We ran rev-vdW-DF2 on Mo(CH2CHCH2)4(ads) on O-precovered Mo(110) with an O areal density of 9.1 × 10^14 cm⁻² (slab area 1.75 × 10⁻¹⁴ cm² per cell) (remark: this method missed its lab check on clean surfaces; it binds differently on the clean surface) and found that its ΔE_ads relative to the clean surface (positive = weaker adsorption) is 1.03 eV.

When gaseous Cr(CO)4(NH3) (name: amminetetracarbonylchromium) is calculated with B2GP-PLYP-D3(BJ)//ωB97X-D3(BJ) (remark: not checked against measurements; the double hybrid and the other functionals disagree; this method's vertical and adiabatic electronic energies are in an impossible order, so at least one is poor), the vertical ionization potential is 8.30 eV.

We ran harmonic transition-state theory on optB88-vdW//rev-vdW-DF2 on the reaction CF2CCHC(CF2)O* → CFCCHC(CF2)O* + F* on Al/Cu-terminated θ-CuAl2(101) (remark: the same calculation in rev-vdW-DF2 missed its lab check on barriers) and found that its log₁₀ of the forward rate constant kf (s⁻¹) at 200 °C is 8.2, its log₁₀ of the forward rate constant kf (s⁻¹) at 300 °C is 8.9 and its log₁₀ of the forward rate constant kf (s⁻¹) at 400 °C is 9.3.

When the etch step (*Ge)2(*GeH)Ge(OH) + H2O(g) + H2O(g) → (*Ge)2Ge(OH)2 + *GeH2 + H2O(g) (H2O breaking the Ge-Ge dimer bond, with a second H2O as the proton's relay) on Ge(100)-(2×1), with one OH and one H on each dimer, and every OH on the same side of the row (at the Ge that starts bonded to O at 1.80, Ge at 2.44, Ge at 2.45 and Ge at 2.51 Å, whose 2.51 Å bond breaks, 1.28 nm² cell) is calculated with HSE06-D3(BJ)//r²SCAN+rVV10 (remark: not checked against measurements), the energy change on co-adsorbing the two unreacted molecules (negative means bound) is -1.33 eV, the reaction energy ΔEr (free reactants → free products) is -0.06 eV, the reaction energy from separated reactants to adsorbed products is -0.57 eV and the desorption energy of the gas-phase product is 0.52 eV.